Simulation summary

According to HSE06 with spin-orbit coupling where it matters, over all directions, AgZn$_2$AlSe$_4$ [I-42m, #121] has a m$_e$* of 0.16 m_e.

According to r2SCAN, without spin-orbit coupling, over all directions, NH$_4$GeBO$_4$ [Pna2$_1$, #33] has a m$_e$* of 0.51 m_e.

According to HSE06 with spin-orbit coupling where it matters, Zn$_2$SnP$_2$Te [I-4m2, #119] has a m$_e$* of 0.16 m_e.

At the r2SCAN+rVV10, without spin-orbit coupling, over all directions level, Bi$_2$HfO$_4$Se [P2$_1$/c, #14] shows a m$_e$* of 0.24 m_e.